## amorphous SiO2 with one OH group to six Si (modelled as Si36O75H6), reaction Si-OH + CH3OH → Si-OCH3 + H2O of one molecule with one Si-OH bond, at one 1.62 Å bond picked for a low product, with the attacked Si bonded to 4 O, and the leaving O to 1 H and 1 Si at an angle of 115° to the bond
transition-state theory on r2SCAN+rVV10 results
remark: not checked against measurements; the glass is a bond-switching model; no tunnelling or back reaction
log10(A/s⁻¹) at 25 °C (ZPE term included in A): 13.9
log10(k/s⁻¹) at 400 °C, with the molecule already next to the bond: 0.1
log10 per-bond rate (s⁻¹, equilibrated with 1 bar of gas, 400 °C): -4.1
log10(A/s⁻¹) at 400 °C (ZPE term included in A): 13.0
log10(k/s⁻¹) at 900 °C, with the molecule already next to the bond: 5.4
log10 per-bond rate (s⁻¹, equilibrated with 1 bar of gas, 900 °C): -0.8

## hexagonal La2O3 [P-3m1], Sr on La's site next to Y on La's site, charge -1, atom: O with 1 Y at 2.22 Å, 2 La at 2.33 to 2.42 Å and 1 Sr at 2.45 Å, 2.2 Å from the defect
HSE06 ΔSCF on r2SCAN geometries results
remark: such values missed their lab check
O 1s BE shift referenced to the same crystallographic site in the pristine host: -0.29 eV
O 1s binding energy minus its site-averaged value in the defect-free lattice: -0.16 eV

## fluorine-passivated Ge(100)-2×1 surface with one fluorine atom on each dimer atom, etch step (*Ge)2(*GeF)GeF + MeOH(g) → (*Ge)2(*GeF)Ge(OCH3) + HF(g) (MeOH replacing F), A_cell = 1.28 nm²
RPBE//r2SCAN+rVV10 results
remark: not checked against measurements
energy of adsorption before reaction (negative = favourable): -0.10 eV
reaction energy ΔEr (free reactants → free products): 0.17 eV
E(adsorbed products) − E(separated reactants): 0.05 eV
energy required to desorb the volatile reaction product: 0.12 eV

## a regular Si-O bond near the interface of amorphous SiO2 on β-Ga2O3(-201), 1.7 Å into the amorphous SiO2 from interface 1, total charge 0, reaction: Si-O + HF → Si-F + H-O
HISS results
remark: one path at one site in one model; the bonds that change differ from those named; an end point may not be fully relaxed; the top is that of the reactants' approach, before the bond breaks; not checked against measurements
transition-state energy relative to the isolated neutral site and gas-phase HF: 0.95 eV

## rutile TiO2 [P42/mnm], Ni on Ti's site, charge +2, spin 1, about Cs symmetry, nucleus: O with 1 Ni at 1.87 Å and 2 Ti at 1.93 to 2.10 Å, 2.6 Å from the atom with the most spin
HSE06 results
remark: a lower, rearranged state exists; the ground state is unsure
oxygen-17 hyperfine interaction tensor eigenvalue closest to zero: -0.24 MHz
¹⁷O principal hyperfine coupling constant (middle by magnitude): -6.39 MHz
oxygen-17 hyperfine interaction tensor eigenvalue farthest from zero: -12.0 MHz
core-polarization contribution to the ¹⁷O isotropic hyperfine coupling constant: 4.38 MHz

## a-In–Ga–Zn–O with cation ratio In:Ga:Zn = 1:4:1, O atom (neighbours Ga at 1.88 Å (which has 3 O), Zn at 1.92 Å (4 O), In at 2.09 Å (5 O); 2.92 Å from the defect) at an O vacancy (charge 0; the missing O was bonded to 3 Ga and 1 Zn; nearest metals Ga at 1.4 Å, Ga at 1.8 Å, Ga at 2.4 Å, Zn at 2.5 Å and Ga at 3.7 Å), 1 eV smearing, energy calibration from the experimental ZnO peak position
r2SCAN with half a core hole results
remark: not checked against measurements; a learned potential made the glass
O K-edge XANES peak height (absolute cross section, peak 1 of 4): 0.93 Mb
O K-edge absorption cross section at the 2nd of 4 peaks: 0.87 Mb
oxygen K-edge X-ray absorption cross section at peak 3 of 4: 0.69 Mb
oxygen K-edge X-ray absorption cross section at peak 4 of 4: 0.50 Mb

## In2O3 with an amorphous structure, H atom (of a hydroxyl; nearest O at 1.027 and 1.52 Å; its O has In at 2.14 Å (which has 5 O), In at 2.28 Å (5 O), In at 2.34 Å (6 O)) at interstitial H (charge +1; as a hydroxyl; nearest metals In at 2.6 Å, In at 2.7 Å, In at 2.7 Å, In at 2.9 Å and In at 2.9 Å)
HSE06 on r2SCAN geometries results
remark: such values missed their lab check, which had only other elements; a learned potential made the glass
²H quadrupole coupling constant C_Q: 0.138 MHz
electric field gradient asymmetry parameter: 0.04

## c-Si, chromium-indium pair (Cr_{i}–In_{Si}), charge 0, spin 5/2, about C3v symmetry, nucleus: Si with 4 Si at 2.32 to 2.42 Å and 1 Cr at 2.50 Å, 2.5 Å from the atom with the most spin, mean of 3 alike
HSE06 results
N↑ − N↓ in the atom's Voronoi cell: 0.087 electrons
PAW-sphere s spin population of the atom: -0.005 electrons
p-orbital spin population in the atom's PAW sphere: 0.014 electrons
d-projected spin magnetization within the atom's PAW sphere: 0.010 electrons

## fluorinated α-Al2O3(0001) with 15.3 bridging F per nm², recoil ejection of Al from the surface, primary knock-on atom Al, 2.89 Å deeper than the outermost atom, 6 Al–O bonds to the slab, directed along the normal toward vacuum, 1.37 nm² cell, 0 K
HSE06 on r2SCAN geometries results
remark: not checked against measurements
unrelaxed removal energy of neutral Al (all atoms fixed): 18.43 eV

## amorphous InGaO_x (In/Ga = 1/5), O atom (bonded to 2 In and 2 Ga; 3.15 Å from the defect) at interstitial H (charge -1; as a hydroxyl; nearest metals Ga at 2.6 Å, In at 2.7 Å, Ga at 2.8 Å, Ga at 2.9 Å and Ga at 3.2 Å)
r²SCAN results
remark: such values missed their lab check; a learned potential made the glass; metals trap two of the electrons, and in HSE06 such forms are almost never as stable as charge +1; includes a lasting rearrangement of the glass
¹⁷O C_Q: -1.49 MHz
electric field gradient asymmetry parameter: 0.84

## sulfur vacancy with an added hydrogen atom near the interface of amorphous Al2O3 deposited on monolayer MoS2, 1.5 Å from interface 1, on the MoS2 monolayer side
r2SCAN+rVV10 results
remark: one site in one model; not checked against measurements
binding energy (positive if bound) relative to interstitial H 1.0 Å into the amorphous Al2O3 (Fermi level at mid-gap of monolayer MoS2): -0.53 eV

## reaction CoH(PF3)4(g) + 1/2 H2O2(g) → Co(s) + 4 PF3(g) + H2O(g)
optB88-vdW//rev-vdW-DF2 results
remark: this method missed its lab check, putting depositions too far uphill
electronic reaction energy ΔEr: 0.34 eV
reaction Gibbs energy at 200 °C with all gaseous species at partial pressures of 1 bar: -2.55 eV
reaction Gibbs energy at 300 °C with all gaseous species at partial pressures of 1 bar: -3.11 eV
reaction Gibbs energy at 400 °C with all gaseous species at partial pressures of 1 bar: -3.65 eV

## 4H-SiC [P63mc], Pd on Si's site, 4H polytype, charge 0, spin 1, on the hexagonal site of Si, about Cs symmetry, nucleus: C with 4 Si at 1.87 to 1.89 Å, 4.79 Å from the atom with the most spin
r2SCAN on HSE06 geometries results
remark: the ground state is unsure; in a test radical the isotropic part was over 25% off the all-electron value
isotropic ¹³C hyperfine coupling constant: 6.92 MHz
¹³C anisotropic hyperfine parameter b (A∥ = a + 2b): 1.32 MHz

## an Al vacancy near the interface of Si3N4 on the polar faces of Al0.25Ga0.75N, 3.9 Å into the Al0.25Ga0.75N from interface 2, the N face, (000-1), of Al0.25Ga0.75N against Si3N4, at a site bonded to 4 N, Fermi level at the VBM of Al0.25Ga0.75N, against fcc Al
HSE06 results
remark: one site in one model; the defect moves or rebonds away from this site; not converged with the cell's size; a hybrid's energy for a metal is a doubtful reference; not checked against measurements
defect formation energy in charge state -3: 15.51 eV

## bilayer of a-HfO2 on top of a-InGaZnO4, Hf atom (bonded to 6 O at 1.98 to 2.29 Å; 2.3 Å from the defect's centre; 0.5 Å into the amorphous HfO2 from the interface) at an O vacancy (charge +2; 0.9 Å into the amorphous InGaZnO4 from the interface) in a stack
r2SCAN ΔSCF on HSE06 geometries results
remark: atoms' shifts narrowly missed their lab check; one small model of the interface; includes a wider rearrangement of the stack; the frozen core made Hf's shifts 21% too large in test molecules
EB − ⟨EB⟩ for Hf 4f (average taken inside the amorphous HfO2 without the defect): 0.53 eV

## gaseous BeI2, name: beryllium diiodide
binary-encounter-Bethe (BEB) theory on G0W0 levels//ωB97X-D3(BJ) results
remark: not checked against measurements
total EI cross section (12 eV): 1.13 Å²
total EI cross section (15 eV): 3.79 Å²
total EI cross section (20 eV): 7.15 Å²
total EI cross section (30 eV): 10.8 Å²
total EI cross section (50 eV): 12.6 Å²
total EI cross section (70 eV): 12.3 Å²

## CuCl surface with (110) orientation, reaction Cu* + Cl* + pyridine(g) → Cu vacancy + CuCl(py)(g) (py = pyridine) at a top Cu atom (originally bonded to 3 Cl), 1.60 nm² slab cell
r2SCAN+rVV10 results
remark: not checked against measurements; the whole slab distorted, so it may not be the real surface
overall reaction energy per atom removed: 0.75 eV

## surface-chlorinated monoclinic HfO2(-111) (Cl coverage: 9.2 atoms/nm²), reaction Hf(NH2)2* + 2 Cl* → Hf vacancy + HfCl2(NH2)2(g) at a top Hf atom (originally bonded to 4 O and 3 Cl), 1.31 nm² slab cell
ωB97M-V//r2SCAN+rVV10 results
remark: not checked against measurements; includes the strain of a crowded layer; may include a rearrangement of the surface
ΔE_des of the etch product: 3.27 eV

## CoCl* on Co/Si-terminated CoSi(100) precovered with 3.4 N(CH3)2/nm², slab cell with a surface area of 1.17 nm²
optB88-vdW//rev-vdW-DF2 results
remark: the same calculation in rev-vdW-DF2 missed its lab check on clean surfaces
ΔEf (vs. Co(s), HCl(g), H2(g)): -1.26 eV
adsorption energy difference from the bare surface (positive if weaker): -0.35 eV

## zinc-blende ZnS(110) slab bearing two intact H2S, one SH and one H for every three surface Zn atoms, band of the S-H stretch of hydrogen-bonded SH2 bonded to Zn (the lower in wavenumber of 2 such; one mode per cell) at the reacting site after the step S-H* + MoO2Cl2 → S-MoO2Cl* + HCl, 1.2 nm² per periodic cell
r2SCAN+rVV10 results
remark: the product may have lower forms
harmonic vibrational frequency: 2264 cm^-1
harmonic frequency with H replaced by D: 1629 cm^-1

## amorphous In-Ga-Zn oxide (In:Ga:Zn = 3:2:1), O atom (bonded to 2 In and 2 Ga; 3.66 Å from the defect) at an O vacancy holding one H (charge +1; as H on metal; the missing O was bonded to 1 In, 1 Ga and 1 Zn; nearest metals Ga at 1.8 Å, In at 2.1 Å, Zn at 2.3 Å, Ga at 3.1 Å and In at 3.7 Å)
r²SCAN results
remark: such values missed their lab check; a learned potential made the glass
¹⁷O C_Q: 2.82 MHz
electric field gradient asymmetry parameter: 0.42

## cubic Y2O3, titanium at the yttrium position (TiY), Y site with 6 O ligands, mean bond length 2.28 Å, net spin moment 1 μB when the charge is 0 and 2 μB when it is -1
DD-r2SCAN results
remark: the host also self-traps holes; such values missed their lab check
FWHM at 0 K of the luminescence from hole capture by a centre of charge -1: 0.66 eV

## zinc-blende Si0.5Ge0.5 [F-43m, cubic], hydrogen-carbon pair (H_{i}–C_{Si}), chemically ordered alloy, total spin moment of 1 μ_B in the 0 charge state and 0 μ_B in the -1 charge state, with the -1 state in a metastable geometry
HISS results
remark: the same atoms are lower as another defect; such values missed their lab check
FWHM at 0 K of the luminescence from hole capture by a centre of charge -1: 0.16 eV

## elementary step AlH2(CH3O)* → AlH(CH3O)* + H* on D0₂₃-type ZrAl3(110) with Al termination
harmonic transition-state theory on rev-vdW-DF2 results
remark: this method missed its lab check on barriers
base-10 logarithm of the forward reaction rate constant in s⁻¹ at 200 °C: 11.1
base-10 logarithm of the forward reaction rate constant in s⁻¹ at 300 °C: 11.5
base-10 logarithm of the forward reaction rate constant in s⁻¹ at 400 °C: 11.8
log10 of the site-normalized backward rate constant in s⁻¹ at unit coverages, 300 °C: 12.0
log10 of the reaction probability per gas-surface collision at 300 °C: 0.0

## TiCl3(thf)⁺ + Cl⁻ ion-pair channel in electron collisions with gas-phase TiCl4(thf), thf: tetrahydrofuran
B2GP-PLYP-D3(BJ)//ωB97X-D3(BJ) results
remark: not checked against measurements
thermodynamic threshold (T = 0 K): 6.51 eV

## dissociation of adsorbed RuF5 into RuF4* and F* on Al-terminated RuAl(100) bearing 2.8 CH3CH(CH2)CH3 per nm², slab cell with a surface area of 1.07 nm²
optB88-vdW//rev-vdW-DF2 results
remark: the same calculation in rev-vdW-DF2 missed its lab check on clean surfaces' barriers; any barrier to entering the layer is left out
saddle-point energy with respect to the gaseous reactant: -8.22 eV

## the reaction 5 MoOCl4(g) + 32 SiHCl3(g) → Mo5Si3(s) + 29 SiCl4(g) + 11 H2(g) + 5 H2O(g)
optB88-vdW//rev-vdW-DF2 results
remark: this method missed its lab check, putting depositions too far uphill
electronic reaction energy ΔEr: -11.82 eV
reaction Gibbs energy at 200 °C with all gaseous species at partial pressures of 1 bar: -13.34 eV
reaction Gibbs energy at 300 °C with all gaseous species at partial pressures of 1 bar: -13.71 eV
reaction Gibbs energy at 400 °C with all gaseous species at partial pressures of 1 bar: -14.07 eV

## OH/H-terminated GaAs(110) surface, with one OH atop every topmost Ga and one H atop every topmost As, recoil ejection of OH from the surface, OH recoiling as a unit along the outward normal, bound to the surface by 1 O–Ga bond, its O initially 0.49 Å below the uppermost atom, 1.35 nm² supercell at 0 K
HSE06 on r2SCAN geometries results
remark: not checked against measurements
E_removal (neutral OH to infinite separation, unrelaxed): 4.19 eV

## bare bixbyite Sc2O3(111), ligand transfer O* + Hacac → O-H* + acac*, which hands acac to a top Sc atom (originally bonded to 5 O), 1.67 nm² cell
transition-state theory on r2SCAN+rVV10 results
remark: not checked against measurements; a lower path may exist
log10 k (k in s⁻¹) at 150 °C, starting from the adsorbed state: 11.8
log10 k (k in s⁻¹) at 250 °C, starting from the adsorbed state: 12.0
log10 k (k in s⁻¹) at 350 °C, starting from the adsorbed state: 12.2

## amorphous InGaO_x (In/Ga = 1/2), O atom (bonded to 2 In and 2 Ga; 3.47 Å from the defect) at interstitial H (charge +1; as a hydroxyl; nearest metals Ga at 2.5 Å, Ga at 2.6 Å, Ga at 2.8 Å, Ga at 2.9 Å and In at 3.1 Å)
LAK on r2SCAN geometries results
remark: such values missed their lab check; a learned potential made the glass; includes a lasting rearrangement of the glass
¹⁷O C_Q: 2.71 MHz

## amorphous-phase Al2SiO5, one Kr atom, at one cell's bottleneck, in a ring of 3 Al, 3 Si and 6 O atoms, centred 2.19 Å from the nearest atom of the undisturbed glass, closest contact Kr to O 2.56 Å
PBE0-D3(BJ) on r2SCAN+rVV10 geometries results
remark: not checked against measurements; a learned potential made the glass; bonds of the glass change
overall permeation barrier along the optimal minimum-energy path (MEP) through the glass, referenced to the isolated gas species: 3.43 eV

## gaseous SiCl4(NHMe2), name: tetrachloro(dimethylamine)silicon
G0W0@ωB97X-D3(BJ)//ωB97X-D3(BJ) results
vertical ionization energy from occupied level 7 (counted from the HOMO, degenerate levels as one): 14.3 eV
vertical ionization energy from occupied level 8 (counted from the HOMO, degenerate levels as one): 14.3 eV
vertical ionization energy from occupied level 9 (counted from the HOMO, degenerate levels as one): 14.5 eV
vertical ionization energy from occupied level 10 (counted from the HOMO, degenerate levels as one): 15.0 eV
vertical ionization energy from occupied level 11 (counted from the HOMO, degenerate levels as one): 15.2 eV
vertical ionization energy from occupied level 12 (counted from the HOMO, degenerate levels as one): 16.5 eV